Compound; Space group; Case; Method; Result
Ta2W3; R-3m; -; r²SCAN; density of states N(E) averaged over approximately E_F ± 0.2 eV 0.536 states/eV per atom
Ta2Nb3Ti2; R-3m; at the lattice parameters of Ta2W3Ti2; r²SCAN+SOC; density of states N(E) averaged over approximately E_F ± 0.2 eV 1.527 states/eV per atom
BaCdCu2P2; P-3m1; on the lattice of BaMgCu2P2; HSE03; density of states N(E) averaged over approximately E_F ± 0.2 eV 0.046 states/eV per atom
Fe4IrNiGe2; P-4m2; -; rVV10; "density of states N(E) averaged over approximately E_F ± 0.2 eV 0.666 states/eV per atom; spin polarisation of the electronic states near the Fermi level -42.71 %; largest local spin magnetic moment μ_spin 2.588 Bohr magnetons"
AgInGa5; P4/mmm; +2.4% biaxial strain in the (110) plane, other dimensions held; r²SCAN; "density of states N(E) averaged over approximately E_F ± 0.2 eV 0.370 states/eV per atom; average in-plane stress (tensile positive) 1.950 GPa"
TiPt2Al4; R-3m; +0.75% biaxial strain parallel to (11-20); r²SCAN; "density of states N(E) averaged over approximately E_F ± 0.2 eV 0.462 states/eV per atom; spin polarisation of the electronic states near the Fermi level 59.03 %; largest local spin magnetic moment μ_spin 0.732 Bohr magnetons; strain energy 0.872 meV atom⁻¹; average in-plane stress (tensile positive) 1.688 GPa"
KHg4Bi3; P4/mmm; -; PBEsol; density of states N(E) averaged over approximately E_F ± 0.2 eV 0.406 states/eV per atom
ordered PbNb0.5Ta0.5O3; P4/mmm; at 8 GPa; PBEsol; density of states N(E) averaged over approximately E_F ± 0.2 eV 0.400 states/eV per atom
PbCd2SnSe4; Pmmm; -; HSE06; density of states N(E) averaged over approximately E_F ± 0.2 eV 0.117 states/eV per atom
Ti2InN; R3m; -4.5% biaxial strain in the (11-20) plane, other dimensions held; HLE17; "density of states N(E) averaged over approximately E_F ± 0.2 eV 0.596 states/eV per atom; Fermi velocity averaged over the Fermi surface 2.416 10⁵ m/s"
Y5AuIn4; P4/mmm; -; PBEsol; density of states N(E) averaged over approximately E_F ± 0.2 eV 0.671 states/eV per atom
VFeCoRh; Pmmm; -; LDA; "density of states N(E) averaged over approximately E_F ± 0.2 eV 0.892 states/eV per atom; Fermi velocity averaged over the Fermi surface 3.285 10⁵ m/s; spin polarisation of the electronic states near the Fermi level -15.49 %; largest local spin magnetic moment μ_spin 1.374 Bohr magnetons"
V2WMn2; R-3m; -; PBEsol; "density of states N(E) averaged over approximately E_F ± 0.2 eV 0.959 states/eV per atom; shear modulus (VRH average) 115.8 GPa; Young's modulus E in the Hill approximation 303.2 GPa; second-order elastic constant C11 410.9 GPa; second-order elastic constant C12 175.9 GPa; second-order elastic constant C13 200.0 GPa"
Hf2PdNi3Al2; P3m1; -; PBEsol; density of states N(E) averaged over approximately E_F ± 0.2 eV 0.606 states/eV per atom
Mg2Au3Ag4; C2/m; -; LDA; density of states N(E) averaged over approximately E_F ± 0.2 eV 0.239 states/eV per atom
Ti4Mo3; C2/m; -1.5% biaxial strain in the (100) plane; r²SCAN; "density of states N(E) averaged over approximately E_F ± 0.2 eV 1.177 states/eV per atom; strain energy 5.153 meV atom⁻¹; average in-plane stress (tensile positive) -3.121 GPa"
simple cubic P; -; at 5 GPa; r²SCAN+D3(BJ); "density of states N(E) averaged over approximately E_F ± 0.2 eV 0.278 states/eV per atom; Fermi velocity averaged over the Fermi surface 16.84 10⁵ m/s"
YReNi4; F-43m; -; PBEsol; "density of states N(E) averaged over approximately E_F ± 0.2 eV 1.249 states/eV per atom; spin polarisation of the electronic states near the Fermi level -0.69 %; largest local spin magnetic moment μ_spin 1.357 Bohr magnetons"
Hf2Nb2WC5; R3m; +1.6% biaxial strain in the (0001) plane, other dimensions held; r²SCAN+SOC; density of states N(E) averaged over approximately E_F ± 0.2 eV 0.265 states/eV per atom
Ta3Ni4; I4/mmm; +1.6% biaxial strain parallel to (110); HSE06; density of states N(E) averaged over approximately E_F ± 0.2 eV 0.350 states/eV per atom
V6W; R-3; -; r²SCAN; density of states N(E) averaged over approximately E_F ± 0.2 eV 1.425 states/eV per atom
Nb5Pb; Cmmm; shear strain of +3.6% between the [001] and [100] directions; r²SCAN; "density of states N(E) averaged over approximately E_F ± 0.2 eV 0.785 states/eV per atom; strain energy 5.562 meV atom⁻¹; tangential stress 2.687 GPa"
LaZnIn; P63mc; -; PBEsol; density of states N(E) averaged over approximately E_F ± 0.2 eV 0.177 states/eV per atom
Ca2Au4GaGe3; P-4m2; -; r²SCAN; density of states N(E) averaged over approximately E_F ± 0.2 eV 0.393 states/eV per atom
WInO4; Cmmm; +2% [010] uniaxial strain, lateral dimensions fixed; AM05; density of states N(E) averaged over approximately E_F ± 0.2 eV 0.223 states/eV per atom
ZrNi2In5; I4/mmm; -; vdW-DF2; density of states N(E) averaged over approximately E_F ± 0.2 eV 0.447 states/eV per atom
Zr3C2; P4/mbm; at the lattice parameters of Zr3B2; r²SCAN+SOC; density of states N(E) averaged over approximately E_F ± 0.2 eV 0.691 states/eV per atom
TaW2Pt; Fm-3m; -; LDA; "density of states N(E) averaged over approximately E_F ± 0.2 eV 1.256 states/eV per atom; Fermi velocity averaged over the Fermi surface 2.560 10⁵ m/s"
Sn4CSi3; Amm2; +0.5% biaxial strain parallel to (001); LDA; density of states N(E) averaged over approximately E_F ± 0.2 eV 0.106 states/eV per atom
Cr3Pt4; I4/mmm; on the lattice of Cr3Rh4; r²SCAN-L; density of states N(E) averaged over approximately E_F ± 0.2 eV 1.177 states/eV per atom
Al4NP2Sb; Pm; at the lattice parameters of Ga4NP2Sb; PBEsol; density of states N(E) averaged over approximately E_F ± 0.2 eV 0.165 states/eV per atom
Ti3C2N; Immm; at 9 GPa; PBEsol; density of states N(E) averaged over approximately E_F ± 0.2 eV 0.254 states/eV per atom